crystal, system, method, remark, intrinsic activation energy (relative to the adsorbed reactant) [eV], reverse reaction barrier with an intermediate as the initial state [eV], "maximum energy climb along the reaction path, from any state to a later one [eV]"
a-SiO2 with an areal fluorine density of 4.1×10¹⁴ cm⁻², "etch step (*O)3SiF + Cl(g) → (*O)2SiClF + *O• (Cl• breaking the Si-O back bond, from the Si side), at a site where one Si atom starts bonded to F at 1.56, O at 1.61, O at 1.62, O at 1.63 Å, 1.45 nm² cell", r2SCAN+rVV10, "this method missed its lab check on barriers; one patch of a glass that a learned potential made; one site of one small amorphous model; semilocal DFT tends to lower or remove radicals' barriers; the surface is metastable, as it has a lower form", 1.16, 0.37, 1.16